First-principles data

| compound | symmetry | system | theory | IP [eV] |
|---|---|---|---|---|
| CuInSSe(11-20) | R3m, #160 | film thickness 6.0 Å | DFT-PBE | 4.9 |